film of AlSb(111)B [F4̄3m] on InP(111)A [F4̄3m], fit 3; r2SCAN+rVV10; W_sep 2.34 J/m²; shortest interatomic distance across the interface 2.39 angstrom; interface dipole barrier 0.50 eV
Bi(0001) on top of orthorhombic perovskite-structured SrHfO₃(001); r2SCAN+rVV10 (remark: this method failed a lab check: a work of adhesion's change between two substrates); W_sep 0.42 J/m²; adhesion work (no more than twice the surface energy of the metal) 0.42 J/m²; contact angle θ 70 deg
P63/mmc Ta4AlC3(0001) on P-4m2 HgCdTe2(001) [zincblende (100)]; r2SCAN+rVV10 (remark: this method failed a lab check: work of separation); W_sep 2.15 J/m²
film of ZnIn₂Se₄(100) [I4̄] on CdGeAs₂(100) [I4̄2d]; r2SCAN+rVV10; W_sep 1.22 J/m²; shortest interatomic distance across the interface 2.44 angstrom; potential step due to the interface dipole 0.94 eV
R-3m CuCrO2(1-102) on P4/nmm PrOCl(001); r2SCAN+rVV10; W_sep 0.44 J/m²; shortest interatomic distance across the interface 2.67 angstrom; potential step due to the interface dipole 0.46 eV
film of CrB₄(100) [Pnnm] on OsAl₂(001) [I4/mmm]; r2SCAN+rVV10 (remark: this method failed a lab check: work of separation); W_sep 3.85 J/m²
film of YSe(100) [Fm3̄m] on Bi₂O₂Te(112) [I4/mmm]; r2SCAN+rVV10 (remark: this method failed a lab check: work of separation); W_sep 1.35 J/m²
film of PtGe₂(101) [Pnnm] on CuSe₂(101) [Pnnm]; r2SCAN+rVV10; W_sep 1.34 J/m²; shortest interatomic distance across the interface 2.52 angstrom; contact potential -0.79 eV
film of LuMg(110) [Pm3̄m] on Rb₂O(111) [Fm3̄m]; r2SCAN+rVV10 (remark: this method failed a lab check: work of separation); W_sep 0.33 J/m²
film of TaO₂(100) [P4₂/mnm] on Ti₃AlC(111) [Pm3̄m]; r2SCAN+rVV10; W_sep 3.04 J/m²; shortest interatomic distance across the interface 1.98 angstrom; contact potential -1.22 eV
R-3m SrSn2As2(0001) on Pm-3m TmAu(111); r2SCAN+rVV10; W_sep 1.79 J/m²; shortest interatomic distance across the interface 2.72 angstrom; contact potential 1.14 eV
film of ZrO₂(110) [Fm3̄m] on SiO₂(100) [I4̄2d]; r2SCAN+rVV10; W_sep 2.26 J/m²; shortest interatomic distance across the interface 1.62 angstrom; potential step due to the interface dipole -2.97 eV
film of V₃Si(100) [Pm3̄n] on Ni₃Si(100) [Pm3̄m]; r2SCAN+rVV10; W_sep 5.62 J/m²; shortest interatomic distance across the interface 2.26 angstrom; contact potential -0.58 eV
film of BaTiSi₃O₉(112̄0) [P6̄c2] on Ta₂O₅(100) [C2/c]; r2SCAN+rVV10; W_sep 1.21 J/m²; shortest interatomic distance across the interface 1.61 angstrom; potential step due to the interface dipole 1.32 eV
film of NbN(100) [Fm3̄m] on Cu₂CdSiS₄(010) [Pmn2₁]; r2SCAN+rVV10 (remark: this method failed a lab check: work of separation); W_sep 0.74 J/m²
I-42d AgAlS2(101) on Fd-3m Ge(110); r2SCAN+rVV10; W_sep 1.05 J/m²; shortest interatomic distance across the interface 2.33 angstrom; potential step due to the interface dipole 0.30 eV
film of ZrMo₂(110) [Fd3̄m] on BP(110) [F4̄3m]; r2SCAN+rVV10 (remark: this method failed a lab check: work of separation); W_sep 4.00 J/m²
film of VRh₃(110) [Pm3̄m] on SrMg₂As₂(0001) [P3̄m1]; r2SCAN+rVV10 (remark: this method failed a lab check: work of separation); W_sep 2.67 J/m²
P-4m2 InGaP2(100) [zincblende (110)] on F-43m CdS(110); r2SCAN+rVV10; W_sep 1.45 J/m²; shortest interatomic distance across the interface 2.36 angstrom; interface dipole barrier 0.11 eV
film of NbO₂(100) [I4₁/a] on Na₃OCl(110) [Pm3̄m]; r2SCAN+rVV10; W_sep 1.03 J/m²; shortest interatomic distance across the interface 1.81 angstrom; potential step due to the interface dipole 2.70 eV
film of YAlO₃(001) [Pnma] on GaSb(110) [F4̄3m]; r2SCAN+rVV10; W_sep 0.74 J/m²; shortest interatomic distance across the interface 1.88 angstrom; potential step due to the interface dipole -0.50 eV
Pa-3 PdAs2(100) on P-4m2 Si3Ge(210) [diamond structure (310)]; r2SCAN+rVV10 (remark: this method failed a lab check: work of separation); W_sep 1.69 J/m²
film of IrGe(001) [Pnma] on Ba₄Sb₂O(001) [I4/mmm]; r2SCAN+rVV10 (remark: this method failed a lab check: work of separation); W_sep 1.14 J/m²
film of Ta₃Al₂C(110) [P4₁32] on Pt₂Si(112) [I4/mmm]; r2SCAN+rVV10; W_sep 4.02 J/m²; shortest interatomic distance across the interface 2.39 angstrom; contact potential -1.25 eV